{"formula": "CoNiZn2(110) surface", "sg": "No. 225", "case": "film thickness 6.0 Å", "xc": "DFT (r2SCAN)", "remark": "doubtful", "work function φ [eV]": 4.69}
{"formula": "PdSn", "case": "(110)-oriented slab, thickness of about 10 Å, with substitution of the outermost Sn by Pb", "xc": "BEEF-vdW", "work function φ [eV]": 4.34}
{"formula": "Ge2Pd3SiTi3", "case": "(10-10)-oriented slab, film thickness ~11 Å, plane indexed on the ordered lattice", "xc": "DFT (r2SCAN)", "work function φ [eV]": 3.71}
{"formula": "NbRh2Al3", "case": "(110) film, about 8 Å thick (on the ordered crystal's own axes), with Ti for the outermost Al", "xc": "hybrid DFT (HSE06)", "work function φ [eV]": 4.72}
{"formula": "Ba2CuN2", "sg": "I4/mmm", "case": "(100) surface, 6.0 Å film", "xc": "DFT (PBEsol)", "work function φ [eV]": 2.74}
{"formula": "CaGe2", "case": "(11-20) film, about 10 Å thick, with Mg for the outermost Ca", "xc": "DFT (PBEsol)", "work function φ [eV]": 4.25}
{"formula": "CuGe2Mg2Ni", "case": "(010)-oriented slab, ~12 Å thick ({001} of the parent tetragonal lattice), outermost Mg replaced by In", "xc": "mBEEF", "work function φ [eV]": 4.48}
{"formula": "ordered Zr0.5Ti0.5N(001) surface", "sg": "No. 141", "case": "film thickness 10.9 Å", "xc": "DFT-LDA", "work function φ [eV]": 2.82}
{"formula": "AsLa2Te(110) surface", "sg": "No. 123", "case": "film thickness 9.4 Å", "xc": "HSE03", "remark": "doubtful", "work function φ [eV]": 2.90}
{"formula": "AsSc5Se4(100) surface", "sg": "No. 71", "case": "film thickness 7.6 Å", "xc": "hybrid DFT (HSE06)", "work function φ [eV]": 3.38}
{"formula": "F6LiSrZn(11-20) surface", "sg": "No. 149", "case": "film thickness 7.7 Å", "xc": "hybrid DFT (HSE06)", "work function φ [eV]": 9.52}
{"formula": "CCo4Fe2Ge2", "case": "(101)-oriented slab, ~12 Å slab cut parallel to {111} of the cubic parent structure, with Ir occupying the outermost Co sites", "xc": "DFT (r2SCAN)", "remark": "doubtful", "work function φ [eV]": 4.53}
{"formula": "CPZr3(100) surface", "sg": "No. 63", "case": "film thickness 5.2 Å", "xc": "DFT (r2SCAN)", "work function φ [eV]": 3.44}
{"formula": "CoSn4", "sg": "Ccce", "case": "(110) surface, 10.9 Å film", "xc": "DFT (PBEsol)", "work function φ [eV]": 4.23}
{"formula": "InTeZr(100) surface", "sg": "No. 139", "case": "film thickness 6.0 Å", "xc": "DFT (r2SCAN)", "work function φ [eV]": 4.17}
{"formula": "Sc3O", "sg": "P6322", "case": "(11-20) surface, 13.9 Å film", "xc": "DFT (r2SCAN)", "work function φ [eV]": 2.99}
{"formula": "YAgAl4Ge2", "sg": "R-3m", "case": "(10-10) surface, 3.6 Å film", "xc": "DFT (PBEsol)", "work function φ [eV]": 4.30}
{"formula": "Ti4Co3", "sg": "P63/m", "case": "(0001) surface, 4.2 Å film", "xc": "DFT (r2SCAN)", "work function φ [eV]": 3.18}
{"formula": "Ca3Ga3Ge2Mn", "case": "(10-10)-oriented slab, roughly 12 angstroms thick, using the ordered phase's crystallographic axes, outermost calcium atoms replaced by yttrium", "xc": "DFT (r2SCAN)", "work function φ [eV]": 3.07}
{"formula": "Cu3La2Si(10-10) surface", "sg": "No. 194", "case": "film thickness 9.5 Å", "xc": "vdW-DF-cx", "work function φ [eV]": 1.66}
{"formula": "RhTa2Zr2(101) surface", "sg": "No. 139", "case": "film thickness 13.0 Å", "xc": "hybrid DFT (HSE06)", "work function φ [eV]": 3.02}
{"formula": "AgSn5(100) surface", "sg": "No. 65", "case": "film thickness 10.0 Å", "xc": "DFT (PBEsol)", "work function φ [eV]": 4.22}
{"formula": "Ir5MoTi4(101) surface", "sg": "No. 123", "case": "film thickness 8.5 Å", "xc": "N12", "work function φ [eV]": 3.61}
{"formula": "Hf2S4Se2V", "sg": "No. 12", "case": "ultrathin sheet, 2-layer-thick film", "xc": "optB86b-vdW", "work function φ [eV]": 5.92}